In-Ga-O in the amorphous phase (In:Ga at. ratio 2:1), In atom (neighbours O at 2.24, 2.24, 2.26, 2.28, 2.31 and 2.36 Å; H at 1.91 Å; nearest metal Ga at 3.33 Å; 1.91 Å from the defect) at an O vacancy holding one H (charge +1; as H on metal; the missing O was bonded to 4 In; nearest metals In at 2.0 Å, In at 2.3 Å, In at 2.4 Å, In at 2.5 Å and In at 3.3 Å) by DFT-r2SCAN (remark: such values missed their lab check, which had only other elements; a learned potential made the glass; includes a lasting rearrangement of the glass; the sign means little, as η is near 1) => QCC C_Q for In-115 -123 MHz, asymmetry η_Q of the quadrupole coupling tensor 0.91
In-Ga-O in the amorphous phase (In:Ga at. ratio 3:1), In atom (neighbours O at 2.16, 2.18, 2.21, 2.29, 2.39 and 2.60 Å; H at 1.84 Å; nearest metal In at 3.28 Å; 1.84 Å from the defect) at interstitial H (charge -1; as H on metal; nearest metals In at 1.8 Å, In at 2.1 Å, In at 2.3 Å, In at 2.8 Å and In at 3.5 Å) by LAK on r²SCAN geometries (remark: such values missed their lab check, which had only other elements; a learned potential made the glass; usually not the lowest form at this charge; the sign means little, as η is near 1) => QCC C_Q for In-115 227 MHz, asymmetry η_Q of the quadrupole coupling tensor 0.91
In-Zn-O in the amorphous phase (In:Zn at. ratio 5:1), In atom (neighbours O at 2.10, 2.18, 2.23, 2.27 and 2.37 Å; H at 1.74 Å; nearest metal Zn at 3.14 Å; 1.74 Å from the defect) at interstitial H (charge -1; as H on metal; nearest metals In at 1.7 Å, In at 1.8 Å, In at 2.7 Å, Zn at 3.4 Å and Zn at 3.6 Å) by HSE06 on r²SCAN geometries (remark: such values missed their lab check, which had only other elements; a learned potential made the glass; usually not the lowest form at this charge) => QCC C_Q for In-115 -327 MHz, asymmetry η_Q of the quadrupole coupling tensor 0.64
In-Zn-O in the amorphous phase (In:Zn at. ratio 2:1), In atom (bonded to 6 O at 2.06 to 2.53 Å), defect-free, melt-quenched sample 7 by HSE06 on r²SCAN geometries (remark: such values missed their lab check, which had only other elements; a learned potential made the glass) => QCC C_Q for In-115 -285 MHz
amorphous In2O3, In atom (bonded to 5 O at 2.04 to 2.23 Å), defect-free, melt-quenched sample 5 by HSE06 on r²SCAN geometries (remark: such values missed their lab check, which had only other elements; a learned potential made the glass) => QCC C_Q for In-115 245 MHz
amorphous oxide with a metal composition of In:Ga:Zn = 3:1:1, In atom (bonded to 6 O; 3.50 Å from the defect) at an O vacancy holding one H (charge +1; as H on metal; the missing O was bonded to 3 In and 1 Zn; nearest metals In at 2.1 Å, In at 2.2 Å, Zn at 2.6 Å, In at 2.7 Å and Zn at 2.9 Å) by DFT-r2SCAN (remark: such values missed their lab check, which had only other elements; a learned potential made the glass) => QCC C_Q for In-115 -121 MHz, asymmetry η_Q of the quadrupole coupling tensor 0.61
amorphous oxide with a metal composition of In:Ga:Zn = 2:3:1, In atom (bonded to 5 O; 2.75 Å from the defect) at interstitial H (charge -1; as a hydroxyl; nearest metals Ga at 2.3 Å, Ga at 2.4 Å, In at 2.7 Å, In at 2.8 Å and In at 3.0 Å) by DFT-r2SCAN (remark: such values missed their lab check, which had only other elements; a learned potential made the glass; metals trap two of the electrons, and in HSE06 such forms are almost never as stable as charge +1; includes a lasting rearrangement of the glass) => QCC C_Q for In-115 -353 MHz, asymmetry η_Q of the quadrupole coupling tensor 0.76
amorphous oxide with a metal composition of In:Ga:Zn = 4:1:1, In atom (bonded to 5 O at 2.03 to 2.47 Å), defect-free, melt-quenched sample 6 by DFT-r2SCAN (remark: such values missed their lab check, which had only other elements; a learned potential made the glass) => QCC C_Q for In-115 -402 MHz, asymmetry η_Q of the quadrupole coupling tensor 0.16